Computed values

compound; symmetry; system; method; remark; result
fct CoPt; -; (110) face, 3.8 Å thin film; revPBE; -; "density of states within about 0.2 eV of the Fermi level 1.397 states/eV per atom; spin polarisation near the Fermi level -75.15 %; largest spin moment on one atom 2.023 μB"
CoCuAl2; P4/mmm; (110) face, 12.2 Å thin film; vdW-DF-cx; -; "density of states within about 0.2 eV of the Fermi level 0.495 states/eV per atom; spin polarisation near the Fermi level -12.26 %; largest spin moment on one atom 0.464 μB"
ScHfCo2; Fm-3m; (110) surface, 8.9 Å film; BLYP; -; "density of states within about 0.2 eV of the Fermi level 0.714 states/eV per atom; spin polarisation near the Fermi level -3.28 %; largest spin moment on one atom 0.141 μB"
NaAlSi; P4/nmm; (100) face, 16.4 Å thin film; RPBE; -; density of states within about 0.2 eV of the Fermi level 0.086 states/eV per atom
alpha-stannous oxide; P4/nmm; free-standing 2D crystal, 5 ML; LDA; -; density of states within about 0.2 eV of the Fermi level 0.035 states/eV per atom
IrNi2Cu; Pmmm; -; PW91; -; "density of states within about 0.2 eV of the Fermi level 1.488 states/eV per atom; mean Fermi velocity 1.946 10⁵ m/s"
Hf2Pd; -; (100)-oriented film, thickness ~8 Å, Au replacing the outermost Pd atoms; PBEsol; -; density of states within about 0.2 eV of the Fermi level 0.904 states/eV per atom
WReS4; Cm; sheet, 2 layers; r²SCAN+rVV10; -; density of states within about 0.2 eV of the Fermi level 0.427 states/eV per atom
SnSTe; P3m1; free-standing 2D crystal, 2 ML; vdW-DF-cx; -; density of states within about 0.2 eV of the Fermi level 0.364 states/eV per atom
NiZnGa4; C2/m; -; LDA; -; density of states within about 0.2 eV of the Fermi level 0.315 states/eV per atom
B2 AlNi; Pm-3m; (110) face, 22.5 Å thin film; r2SCAN; -; density of states within about 0.2 eV of the Fermi level 0.441 states/eV per atom
YAuGe; P6_3mc; (11-20) face, 6.6 Å thin film; PBEsol; doubtful; density of states within about 0.2 eV of the Fermi level 0.673 states/eV per atom
LuTiN2; P4/mmm; -; PBE; -; "density of states within about 0.2 eV of the Fermi level 0.304 states/eV per atom; mean Fermi velocity 6.103 10⁵ m/s"
AuGa; Pnma; (100) face, 15.5 Å thin film; PBE; -; density of states within about 0.2 eV of the Fermi level 0.335 states/eV per atom
CoNiSi4; P4/mmm; (101) face, 9.3 Å thin film; PW91; -; density of states within about 0.2 eV of the Fermi level 0.231 states/eV per atom
IrAl; -; (110)-oriented film, thickness ~11 Å, Pt replacing the outermost Al atoms; MS2; -; density of states within about 0.2 eV of the Fermi level 0.526 states/eV per atom
NaScHgCd; P4mm; (110) face, 7.4 Å thin film; revPBE; -; density of states within about 0.2 eV of the Fermi level 0.917 states/eV per atom
HfZrSi2; Pmc21; (010) surface, 15.7 Å film; PBE; -; density of states within about 0.2 eV of the Fermi level 0.551 states/eV per atom
CoAuSi2; Pmn2_1; (100) face, 5.3 Å thin film; PBEsol; -; density of states within about 0.2 eV of the Fermi level 0.515 states/eV per atom
Ti2SiGe; P2_1/m; (010) face, 9.1 Å thin film; r2SCAN; -; density of states within about 0.2 eV of the Fermi level 0.458 states/eV per atom
B2 ZrRu; Pm-3m; (110) face, 9.1 Å thin film; PBE; -; density of states within about 0.2 eV of the Fermi level 0.769 states/eV per atom
CoAl7; C2/m; (010) face, 5.7 Å thin film; PBEsol; doubtful; density of states within about 0.2 eV of the Fermi level 0.491 states/eV per atom
bcc potassium metal; -; (111) face, 16.8 Å thin film; r2SCAN; -; density of states within about 0.2 eV of the Fermi level 0.860 states/eV per atom
NaCl-type indium monotelluride; -; -; r2SCAN; -; density of states within about 0.2 eV of the Fermi level 0.483 states/eV per atom